CdZnSeTe [P3m1], +1.5% biaxial strain in the (10-10) plane; DFT (PBE); energy relative to the unstrained cell: 2.979 meV/atom; mean in-plane stress, positive in tension: 1.133 GPa
CoFeMn$_{2}$ [Pmmm, #47], +1.5% equibiaxial strain in (001); MEAM (force field) (remark: doubtful: it relaxed to a cell whose proportions differ from the given one's by over 8%); energy relative to the unstrained cell: 4.748 meV/atom; mean in-plane stress, positive in tension: 4.159 GPa
2H-gallium phosphide, under +1.2% shear between [11$\bar{2}$0] and [0001]; DFT (PBE); energy relative to the unstrained cell: 0.383 meV/atom; shear stress: 0.503 GPa
Zn$_{8}$S$_{2}$Se$_{3}$Te$_{3}$ [Pm, #6], -4.5% biaxial strain in (001), no Poisson relaxation; CHGNet 0.3.0+D3(BJ) (machine-learned potential); energy relative to the unstrained cell: 37.82 meV/atom; mean in-plane stress, positive in tension: -6.107 GPa
Sb$_{4}$SeTe$_{5}$ [P1, #1], +2% equibiaxial strain in (100); PBE+D3(BJ) (remark: doubtful: it relaxed to a cell whose proportions differ from the given one's by over 8%); energy relative to the unstrained cell: 5.233 meV/atom; mean in-plane stress, positive in tension: 1.324 GPa
Ti$_{3}$ZrO$_{8}$ [Cm, #8], uniaxial strain ε = +2% along [100]; DFT (PBEsol); energy relative to the unstrained cell: 1.332 meV/atom; uniaxial stress, positive in tension: 1.914 GPa
Pb6Sn2Se3Te5 [Amm2], +1% biaxial strain in the (001) plane, other dimensions held; PET-OMat-S (machine-learned potential); energy relative to the unstrained cell: 2.173 meV/atom; mean in-plane stress, positive in tension: 1.027 GPa
Cu$_{5}$Ag$_{2}$Mn$_{3}$ [P4/mmm, #123], -0.8% equibiaxial strain in (001); MACE-MPA-0 (machine-learned potential); energy relative to the unstrained cell: 0.126 meV/atom; mean in-plane stress, positive in tension: -0.207 GPa
Sb2Se2Te, sheet, +0.75% uniaxial strain in its plane, at right angles to a shortest lattice vector; r2SCAN meta-GGA; energy relative to the unstrained cell: 0.304 meV/atom; uniaxial stress, positive in tension: 0.459 N/m
PdAuSn8 [C222], +2% biaxial strain in the (001) plane; r2SCAN meta-GGA (remark: doubtful); energy relative to the unstrained cell: 5.530 meV/atom
AlZnEuP$_{2}$ [P2$_{1}$/m, #11], uniaxial strain ε = +1.5% along [010]; SevenNet-0 (machine-learned potential); energy relative to the unstrained cell: 0.901 meV/atom; uniaxial stress, positive in tension: 0.955 GPa
zinc blende SiGe, -0.8% equibiaxial strain in (001); DFT (PBEsol); energy relative to the unstrained cell: 1.386 meV/atom; mean in-plane stress, positive in tension: -1.245 GPa
Zn$_{4}$ZrSrSb$_{4}$ [P2/m, #10], -1.5% equibiaxial strain in (001); PET-OMat-S (machine-learned potential); energy relative to the unstrained cell: 1.391 meV/atom; mean in-plane stress, positive in tension: -0.580 GPa
wurtzite boron nitride, uniaxial strain ε = +1.2% along [1$\bar{1}$00]; PET-OMAD-S (machine-learned potential); energy relative to the unstrained cell: 2.156 meV/atom; uniaxial stress, positive in tension: 9.879 GPa
Nb$_{4}$AsP$_{3}$ [C2, #5], uniaxial [010] strain of +2.4%, laterally clamped; PET-OMat-S (machine-learned potential); energy relative to the unstrained cell: 6.945 meV/atom; uniaxial stress, positive in tension: 5.536 GPa
β-silicon nitride, uniaxial strain ε = +1% along [0001]; PET-OMat-S (machine-learned potential); energy relative to the unstrained cell: 1.537 meV/atom; uniaxial stress, positive in tension: 4.584 GPa